At the r2SCAN level, ordered NiIn$_{0.5}$Ga$_{0.5}$ (space group P6$_3$/mmc, hexagonal) shows an interband ε2 (3 eV) of 8.9 and an interband ε2 (5 eV) of 10.

According to r2SCAN, MoNi2Pt (space group Pnma) has an interband ε2 (3 eV) of 30 and an interband ε2 (5 eV) of 8.1.

According to r2SCAN+rVV10, Ag$_2$Ca$_5$N$_2$ (space group C2/m, monoclinic) has an interband ε2 (0.5 eV) of 26, an interband ε2 (0.75 eV) of 11, an interband ε2 (1 eV) of 11, an interband ε2 (1.25 eV) of 11, an interband ε2 (1.5 eV) of 11 and an interband ε2 (2 eV) of 12.

According to r2SCAN+rVV10, BiIn$_2$Ca (space group I$\bar{4}$m2, tetragonal) has an interband ε2 (0.5 eV) of 128, an interband ε2 (0.75 eV) of 77, an interband ε2 (1 eV) of 55, an interband ε2 (1.25 eV) of 42, an interband ε2 (1.5 eV) of 35 and an interband ε2 (2 eV) of 21.

According to r2SCAN, AuPdYCa (space group F$\bar{4}$3m, cubic) has an interband ε2 (3 eV) of 5.8 and an interband ε2 (5 eV) of 6.0.

According to r2SCAN, ZnCo$_2$Ta (space group Fm$\bar{3}$m, cubic) has an interband ε2 (3 eV) of 22 and an interband ε2 (5 eV) of 8.6.

According to r2SCAN, BiPd$_5$Mg$_6$ (space group Immm, orthorhombic) has an interband ε2 (0.5 eV) of 116, an interband ε2 (0.75 eV) of 62, an interband ε2 (1 eV) of 33, an interband ε2 (1.25 eV) of 22, an interband ε2 (1.5 eV) of 20 and an interband ε2 (2 eV) of 14.

At the r2SCAN level, NiCoTiHf (space group F$\bar{4}$3m, cubic) shows an interband ε2 (3 eV) of 15 and an interband ε2 (5 eV) of 14.

According to r2SCAN, ZnMo$_4$V$_5$ (space group P4/mmm, tetragonal) has an interband ε2 (0.5 eV) of 134, an interband ε2 (0.75 eV) of 78, an interband ε2 (1 eV) of 57, an interband ε2 (1.25 eV) of 44, an interband ε2 (1.5 eV) of 36 and an interband ε2 (2 eV) of 27.

At the r2SCAN level, BaMg4Al (space group Pmma) shows an interband ε2 (0.5 eV) of 38, an interband ε2 (0.75 eV) of 34, an interband ε2 (1 eV) of 40, an interband ε2 (1.25 eV) of 45, an interband ε2 (1.5 eV) of 42 and an interband ε2 (2 eV) of 28.

According to r2SCAN, Sc2HfCu4Si4 (space group Immm) has an interband ε2 (3 eV) of 18 and an interband ε2 (5 eV) of 9.9.

At the r2SCAN+rVV10 level, AuBa$_2$S (space group Pmmn, orthorhombic) shows an interband ε2 (0.5 eV) of 11, an interband ε2 (0.75 eV) of 15, an interband ε2 (1 eV) of 9.9, an interband ε2 (1.25 eV) of 9.2, an interband ε2 (1.5 eV) of 2.6 and an interband ε2 (2 eV) of 0.64.